Calculated properties

Calculations on PdCr₂Ta₄Se₁₂ (space group C2/m, No. 12) with r2SCAN+rVV10 yield an occupied Se 4p band centre relative to E_F of -3.42 eV.